First-principles data

Formula & Case & Functional & Remark & Initial-state O 1s core-level shift (CLS) from the mean O binding energy in the defect-free film [eV] & ΔE$_{B}$(O 1s, initial state) with respect to the same site in the defect-free cell [eV] \\
\hline
amorphous InGaZnO$_{4}$ quenched at 270 K/ps & O atom (bonded to 1 In, 1 Ga and 1 Zn; 3.90 Å from the defect) at interstitial H (charge +1; as a hydroxyl; nearest metals Zn at 2.5 Å, Ga at 2.6 Å, In at 2.6 Å, Zn at 2.9 Å and In at 3.1 Å) & DFT (r2SCAN) & not checked against measurements; a learned potential made the glass; without the cell's charged background, about 0.2 eV higher per unit of positive charge; with the core hole its sign may differ & 0.01 & -0.03 \\
amorphous In-Ga-Zn-O (In:Ga:Zn = 5:1:6) & O atom (bonded to 1 Ga and 2 Zn; to 1 Ga and 3 Zn without the defect; 1.59 Å from the defect) at interstitial H (charge +1; as a hydroxyl; nearest metals Zn at 2.5 Å, In at 2.5 Å, Ga at 2.6 Å, Zn at 2.7 Å and Zn at 3.0 Å) & DFT (r2SCAN) & not checked against measurements; a learned potential made the glass; includes a lasting rearrangement of the glass; without the cell's charged background, about 0.2 eV higher per unit of positive charge; with the core hole its sign may differ & -0.11 & -0.10 \\
amorphous In-Ga oxide (In:Ga = 1:5) & O atom (bonded to 1 In and 2 Ga; 3.08 Å from the defect) at an O vacancy (charge 0; the missing O was bonded to 4 Ga; nearest metals Ga at 1.3 Å, Ga at 1.6 Å, Ga at 2.3 Å, Ga at 2.3 Å and Ga at 3.4 Å) & DFT (r2SCAN) & not checked against measurements; a learned potential made the glass; with the core hole its sign may differ & -0.18 & 0.10 \\
amorphous gallium zinc oxide with an atomic Ga:Zn ratio of 5:1 & O atom (of a hydroxyl; neighbours Ga at 1.89 Å (which has 5 O), Ga at 1.94 Å (3 O); H at 0.970 Å; 0.97 Å from the defect) at interstitial H (charge -1; as a hydroxyl; nearest metals Ga at 2.4 Å, Ga at 2.4 Å, Zn at 2.9 Å, Ga at 2.9 Å and Ga at 3.3 Å) & DFT (r2SCAN) & not checked against measurements; a learned potential made the glass; metals trap two of the electrons, and in HSE06 such forms are almost never as stable as charge +1; without the cell's charged background, about 0.2 eV higher per unit of positive charge; with the core hole its sign may differ & 0.97 & 2.05 \\
amorphous indium zinc oxide with an atomic In:Zn ratio of 1:3 & O atom (bonded to 3 In and 1 Zn; 3.59 Å from the defect) at an O vacancy holding one H (charge +1; as H on metal; the missing O was bonded to 1 In and 3 Zn; nearest metals Zn at 1.9 Å, Zn at 2.0 Å, In at 2.3 Å, Zn at 2.4 Å and Zn at 3.1 Å) & DFT (r2SCAN) & not checked against measurements; a learned potential made the glass; without the cell's charged background, about 0.2 eV higher per unit of positive charge; with the core hole its sign may differ & -0.17 & 0.19 \\
amorphous gallium zinc oxide with an atomic Ga:Zn ratio of 1:1 & O atom (bonded to 3 Ga; 3.54 Å from the defect) at interstitial H (charge -1; as a hydroxyl; nearest metals Ga at 2.4 Å, Zn at 2.4 Å, Ga at 2.7 Å, Ga at 2.8 Å and Ga at 2.8 Å) & DFT (r2SCAN) & not checked against measurements; a learned potential made the glass; metals trap two of the electrons, and in HSE06 such forms are almost never as stable as charge +1; includes a lasting rearrangement of the glass; without the cell's charged background, about 0.2 eV higher per unit of positive charge; with the core hole its sign may differ & -0.17 & 0.10 \\
amorphous In-Ga-Zn-O (In:Ga:Zn = 2:3:1) & O atom (bonded to 3 In; 3.32 Å from the defect) at an O vacancy (charge 0; the missing O was bonded to 2 In, 1 Ga and 1 Zn; nearest metals Ga at 1.6 Å, In at 1.7 Å, Zn at 2.1 Å, In at 2.5 Å and In at 3.5 Å) & DFT (r2SCAN) & not checked against measurements; a learned potential made the glass; with the core hole its sign may differ & -0.65 & 0.09 \\
amorphous Ga-Zn oxide (Ga:Zn = 1:2) & O atom (bonded to 3 Ga; 2.58 Å from the defect) at an O vacancy (charge 0; the missing O was bonded to 1 Ga and 2 Zn; nearest metals Ga at 1.5 Å, Zn at 1.6 Å, Zn at 2.0 Å, Ga at 3.1 Å and Zn at 3.6 Å) & DFT (r2SCAN) & not checked against measurements; a learned potential made the glass; with the core hole its sign may differ & 0.40 & -0.18 \\
amorphous In-Ga-Zn-O (In:Ga:Zn = 1:1:2) & O atom (bonded to 1 In, 1 Ga and 1 Zn; 3.44 Å from the defect) at interstitial H (charge +1; as a hydroxyl; nearest metals Ga at 2.4 Å, Ga at 2.6 Å, In at 2.8 Å, Zn at 3.1 Å and In at 3.3 Å) & DFT (r2SCAN) & not checked against measurements; a learned potential made the glass; without the cell's charged background, about 0.2 eV higher per unit of positive charge; with the core hole its sign may differ & -0.11 & 0.06 \\
amorphous In-Ga-Zn-O (In:Ga:Zn = 5:1:3) & O atom (bonded to 2 In and 2 Zn; 3.59 Å from the defect) (the higher in shift of 2 such) at interstitial H (charge +1; as a hydroxyl; nearest metals Zn at 2.6 Å, In at 2.8 Å, Zn at 2.8 Å, In at 2.9 Å and Ga at 3.0 Å) & DFT (r2SCAN) & not checked against measurements; a learned potential made the glass; includes a lasting rearrangement of the glass; without the cell's charged background, about 0.2 eV higher per unit of positive charge; with the core hole its sign may differ & 0.14 & -0.12 \\
amorphous In-Ga-Zn-O (In:Ga:Zn = 2:1:1) & O atom (bonded to 3 In; 1.53 Å from the defect) at interstitial H (charge +1; as a hydroxyl; nearest metals Zn at 2.4 Å, Ga at 2.5 Å, In at 2.6 Å, In at 2.7 Å and In at 2.7 Å) & DFT (r2SCAN) & not checked against measurements; a learned potential made the glass; without the cell's charged background, about 0.2 eV higher per unit of positive charge; with the core hole its sign may differ & -0.04 & 0.54 \\
amorphous In-Ga-Zn-O (In:Ga:Zn = 1:4:1) & O atom (bonded to 3 Ga; 3.04 Å from the defect) at an O vacancy (charge 0; the missing O was bonded to 1 In and 1 Ga; nearest metals Ga at 1.6 Å, In at 1.7 Å, Ga at 2.8 Å, Zn at 3.0 Å and Ga at 3.7 Å) & DFT (r2SCAN) & not checked against measurements; a learned potential made the glass; with the core hole its sign may differ & -0.44 & 0.10 \\
amorphous In-Ga-Zn-O (In:Ga:Zn = 1:2:1) & O atom (bonded to 1 Ga and 2 Zn; 3.86 Å from the defect) at interstitial H (charge +1; as a hydroxyl; nearest metals Zn at 2.3 Å, Ga at 2.5 Å, In at 2.7 Å, Zn at 2.8 Å and Ga at 3.0 Å) & DFT (r2SCAN) & not checked against measurements; a learned potential made the glass; includes a lasting rearrangement of the glass; without the cell's charged background, about 0.2 eV higher per unit of positive charge; with the core hole its sign may differ & -0.19 & -0.07 \\
In$_{2}$O$_{3}$ in the amorphous phase & O atom (bonded to 4 In; 3.38 Å from the defect) at interstitial H (charge +1; as a hydroxyl; nearest metals In at 2.5 Å, In at 2.6 Å, In at 2.7 Å, In at 2.8 Å and In at 3.0 Å) & DFT (r2SCAN) & not checked against measurements; a learned potential made the glass; without the cell's charged background, about 0.2 eV higher per unit of positive charge; with the core hole its sign may differ & 0.18 & -0.05 \\
amorphous In-Ga-Zn oxide (In:Ga:Zn = 10:1:1) & O atom (bonded to 4 In; to 3 In without the defect; 3.85 Å from the defect) at interstitial H (charge +1; as a hydroxyl; nearest metals In at 2.5 Å, In at 2.7 Å, Zn at 2.7 Å, In at 2.9 Å and In at 3.1 Å) & DFT (r2SCAN) & not checked against measurements; a learned potential made the glass; without the cell's charged background, about 0.2 eV higher per unit of positive charge; with the core hole its sign may differ & 0.11 & 0.34 \\
amorphous In-Ga-Zn oxide (In:Ga:Zn = 2:1:2) & O atom (bonded to 2 In and 1 Zn; to 2 In and 2 Zn without the defect; 3.66 Å from the defect) at interstitial H (charge +1; as a hydroxyl; nearest metals In at 2.5 Å, Zn at 2.7 Å, In at 2.8 Å, Ga at 2.9 Å and In at 3.1 Å) & DFT (r2SCAN) & not checked against measurements; a learned potential made the glass; without the cell's charged background, about 0.2 eV higher per unit of positive charge; with the core hole its sign may differ & -0.17 & 0.18 \\